Simulation summary

We ran r2SCAN+rVV10//rev-vdW-DF2 on the reaction Ru(dmbd)(CO)3* → Ru(CO)3* + dmbd* on Ru(10-15) precovered with 5.9 O per nm² (1.69 nm² cell, dmbd: 2,3-dimethylbutadiene) (remark: the same calculation in rev-vdW-DF2 missed its lab check on clean surfaces' barriers; the layer rearranges into a higher form than its reference, and a lower one may exist; the search may have missed a lower arrangement of the layer; a lower path, on which other bonds change too, may exist; DFT didn't follow the whole path) and found that its activation barrier relative to the adsorbed reactant is 1.34 eV and its E_TS relative to the gas-phase reactant is -2.51 eV.
When the surface reaction cyclo[CH2CH2CHCHCH](ads) → CpH(ads) + H(ads) on Ir(100) is calculated with rev-vdW-DF2 (remark: this method missed its lab check), the activation barrier relative to the adsorbed reactant is 0.12 eV.
When the surface reaction Al(CH3)Cl_ads → AlCl_ads + CH3_ads over Rh(100) is calculated with optB88-vdW//rev-vdW-DF2 (remark: the same calculation in rev-vdW-DF2 missed its lab check; the saddle is mainly another motion than the bond's breaking), the activation barrier relative to the adsorbed reactant is 0.26 eV.
When *CH2C(C)CH2 → *CH2CC + *CH2 on the Al-terminated (100) facet of NiAl is calculated with r2SCAN+rVV10//rev-vdW-DF2 (remark: the same calculation in rev-vdW-DF2 missed its lab check), the activation barrier relative to the adsorbed reactant is 1.98 eV.